## testibiopalladite (PdSbTe), (1 0 0)-oriented surface, slab: large
BEEF-vdW, on RPBE's structures results
adsorption energy of O by BEEF-vdW: 1.23 eV
adsorption energy of CO by BEEF-vdW: -0.30 eV
adsorption energy of O less that of CO by BEEF-vdW: 1.53 eV

## Sc₃TaN₄ (2 0 1) surface in Cmmm, no. 65
BEEF-vdW, on RPBE's structures results
adsorption energy of O by BEEF-vdW: -1.21 eV

## ScAl2B6 in P6/mmm, (0001) surface, slab: large
BEEF-vdW, on RPBE's structures results
adsorption energy of O by BEEF-vdW: -1.07 eV

## NiTe (0001) surface in R3̄m, no. 166
BEEF-vdW, on RPBE's structures results
adsorption energy of O by BEEF-vdW: 2.42 eV
adsorption energy of OOH by BEEF-vdW: 4.00 eV
adsorption energy of O less that of OOH by BEEF-vdW: -1.58 eV

## Ir₂Si (0 1 3) surface in Pnma, no. 62
BEEF-vdW, on RPBE's structures results
adsorption energy of O by BEEF-vdW: -0.09 eV
adsorption energy of CO by BEEF-vdW: -2.31 eV
adsorption energy of O less that of CO by BEEF-vdW: 2.22 eV

## Cu₃Ru₄O₁₂ (1 0 0) surface in Im3̄, no. 204
BEEF-vdW, on RPBE's structures results
adsorption energy of O by BEEF-vdW: 1.50 eV
adsorption energy of OOH by BEEF-vdW: 3.13 eV
adsorption energy of O less that of OOH by BEEF-vdW: -1.63 eV

## tetragonal YSi₂ (1 0 5) surface
BEEF-vdW, on RPBE's structures results
adsorption energy of O by BEEF-vdW: -1.18 eV

## Mn₂Fe₃Al₄ (101̄3) surface in P3̄m1, no. 164
BEEF-vdW, on RPBE's structures results
adsorption energy of O by BEEF-vdW: -1.41 eV

## WMo (0 1 0) surface in Cmmm, no. 65
BEEF-vdW, on RPBE's structures results
adsorption energy of O by BEEF-vdW: -1.88 eV
adsorption energy of N by BEEF-vdW: -1.82 eV
adsorption energy of N less that of O by BEEF-vdW: 0.06 eV

## Ti₂GeSi₃ (1 3 1) surface in C222₁, no. 20
BEEF-vdW, on RPBE's structures results
adsorption energy of O by BEEF-vdW: -1.82 eV

## SrPd₂In (112̄0) surface in P6₃/mmc, no. 194, slab: large
BEEF-vdW, on RPBE's structures results
adsorption energy of O by BEEF-vdW: -0.56 eV

## ZrCuSiAs (1 0 2) surface in P4/nmm, no. 129, slab: large
BEEF-vdW, on RPBE's structures results
adsorption energy of O by BEEF-vdW: -1.66 eV

## TaNb3 in Fm-3m, (110) surface
BEEF-vdW, on RPBE's structures results
adsorption energy of O by BEEF-vdW: -2.41 eV

## L12 ScPd₃ (1 1 1) surface
BEEF-vdW, on RPBE's structures results
adsorption energy of O by BEEF-vdW: -0.12 eV
adsorption energy of OOH by BEEF-vdW: 2.55 eV
adsorption energy of O less that of OOH by BEEF-vdW: -2.67 eV

## YAl₂ (1 0 5) surface in I4₁/amd, no. 141, slab: large
BEEF-vdW, on RPBE's structures results
adsorption energy of O by BEEF-vdW: -2.66 eV

## MnGaB in Cmmm, (010) surface
BEEF-vdW, on RPBE's structures results
adsorption energy of O by BEEF-vdW: 0.39 eV
adsorption energy of N by BEEF-vdW: 0.77 eV
adsorption energy of N less that of O by BEEF-vdW: 0.38 eV

## Ta₃Se₄ (101̄0) surface in P6₃/m, no. 176
BEEF-vdW, on RPBE's structures results
adsorption energy of O by BEEF-vdW: -2.76 eV
adsorption energy of OOH by BEEF-vdW: 0.99 eV
adsorption energy of O less that of OOH by BEEF-vdW: -3.75 eV

## Zr₂N (1 1 0) surface in P4₂/mnm, no. 136
BEEF-vdW, on RPBE's structures results
adsorption energy of O by BEEF-vdW: -3.21 eV